Computed values

Formula, Symmetry, System, Theory, Remark, Result, measured
Pb₂NbZrO₆, P4/mmm, -, SCAN, -, electronic density of states at the Fermi level N(EF) 0.430 states/eV per atom, -
Mg3ZnO4, Pm-3m, +2.4% uniaxial strain along [111], GGA-PBE, -, computed lowest direct bandgap 3.255 eV, -
Na4LiBr5, I4/mmm, +1% uniaxial strain along [001], PET-MAD-S 1.6 (machine-learned potential), -, atomic volume 25.5 A^3/atom, -
InGa₂Sb₃, P3m1, -, PET-OMAD-S (machine-learned potential), -, min. optical phonon freq. at Γ (imag. as negative) 31.22 cm⁻¹, -
V2Nb3CN4, Immm, -, PET-OMAD-S (machine-learned potential), without LO-TO splitting, ω_max(Γ) 720 cm⁻¹, -
AlBN₂, P-4m2, -, LDA, -, atomic volume 7.9 A^3/atom, -
CsPbCl₂Br, P4/mmm, -2% uniaxial strain along [100], GGA-PBEsol, -, mh* (harmonic average over directions) 0.155 mₑ; E_strain 2.968 meV/atom; axial stress under uniaxial loading (tensile positive) -1.257 GPa, -
indium oxide, R-3, +5.4% shear strain between [0001] and [11-20], GGA-PBEsol, -, conduction-band effective mass 0.18 mₑ, "unstrained In2O3 (cubic, Ia-3): electron mass 0.3 m_e"
GaAl₃N₄, Pmm2, -, GGA-PBE, -, cell parameter a 3.318 Å; b 4.341 Å; c 5.748 Å; ρ_calc 4.145 g/cc; average distance from each atom to its closest neighbor 1.905 Å, -
Sn₂GeSeTe₂, P-3m1, "+1.6% biaxial strain in the (0001) plane, other dimensions held", BLYP, doubtful, E_strain 4.207 meV/atom, -
LiSbTe2, Pnnm, -, LDA, -, atomic volume 27.8 A^3/atom, -
A15 Cr₃Pt, -, started as P42/mmc, revTPSS, -, ΔHf 0.04 eV per atom, -